{"formula": "isolated Hf⁰–Tl⁰ atom pair", "case": "b = 0 trajectory on the lowest electronic state found, as a function of relative translational energy", "xc": "scalar-relativistic MP2", "remark": "not checked against measurements", "minimum internuclear distance at a collision energy of 300 eV [Å]": 1.017}
{"formula": "isolated Lu⁰–Pb⁰ atom pair", "case": "b = 0 trajectory on the lowest electronic state found, as a function of relative translational energy", "xc": "scalar-relativistic r2SCAN", "remark": "not checked against measurements", "minimum internuclear distance at a collision energy of 300 eV [Å]": 1.021, "minimum internuclear distance at a collision energy of 1000 eV [Å]": 0.777, "minimum internuclear distance at a collision energy of 3000 eV [Å]": 0.587}
{"formula": "isolated Re⁰–Os⁰ atom pair", "case": "b = 0 trajectory on the lowest electronic state found, as a function of relative translational energy", "xc": "scalar-relativistic ωB97M-V", "remark": "not checked against measurements", "minimum internuclear distance at a collision energy of 300 eV [Å]": 0.990, "minimum internuclear distance at a collision energy of 1000 eV [Å]": 0.765, "minimum internuclear distance at a collision energy of 3000 eV [Å]": 0.582}
{"formula": "isolated Lu⁰–Hg⁰ atom pair", "case": "b = 0 trajectory on the lowest electronic state found, as a function of relative translational energy", "xc": "scalar-relativistic LDA", "remark": "not checked against measurements", "minimum internuclear distance at a collision energy of 1000 eV [Å]": 0.768, "minimum internuclear distance at a collision energy of 3000 eV [Å]": 0.583}